- KBeAs [P63/mmc], (11-24)-oriented surface: r2SCAN+rVV10 valence band maximum below the vacuum level 3.69 eV
- Li2FeInO4 [I-4m2]: r2SCAN+U modulus of elasticity in shear 69 GPa, modulus of elasticity 174 GPa
- SmPd4Ag4 [I4/mmm]: r2SCAN meta-GGA ρ 10.77 g/cm3, DOS at the Fermi level 0.257 per eV per atom
- Rh5Si3 [Pbam]: GGA-PBEsol bulk elastic modulus 228 GPa
- MgHf2Os [Fm-3m]: r2SCAN meta-GGA bulk elastic modulus 152 GPa
- Cr20O29S [C2]: r2SCAN+U volume 9.9 Å3/atom
- Sr(N3)F [P-6m2]: PBE0 calculated E_gap 6.07 eV
- TlCu3In6SiTe13 [R3]: an optimally tuned hybrid with spin-orbit coupling calculated E_gap 1.31 eV